* tetragonal strontium titanate, osmium at the titanium position (OsTi), μ_tot(q = +1) = 3 μB, μ_tot(q = 0) = 2 μB: HSE06 + one-dimensional multiphonon theory (remark: the carrier changes its orbital on the way; depends on the cell's size; may include a distortion of the host itself; other routes probably dominate; such values missed their lab check badly, and real capture can be far faster) hole capture cross section by direct multiphonon emission at 300 K for the defect in charge state 0 7e-23 cm², hole capture cross section by direct multiphonon emission at 150 K for the defect in charge state 0 2.2e-23 cm², hole capture cross section by direct multiphonon emission at 450 K for the defect in charge state 0 3.9e-22 cm², direct multiphonon hole capture coefficient at 300 K for the defect in charge state 0 4.6e-16 cm³/s, apparent activation energy Eσ for hole capture at charge 0, from the cross-section near 300 K 0.09 eV
* N interstitial at the coincidence-site-lattice interface between IrAl(110) and O-terminated α-SiO2(0001) (quartz), lowest-energy interstitial site, 1 solute per 1.27 nm², 10:6 surface-cell coincidence, twist 0°, SiO2 strain 1.4% and -0.6%: r²SCAN (remark: not checked against measurements; an idealized interface, with no sites tried inside the SiO2; the partner has distorted; the host has moments that may be an artifact) segregation energy, E_seg, with the solute at an interstitial site in bulk IrAl as reference (negative for attraction) -3.55 eV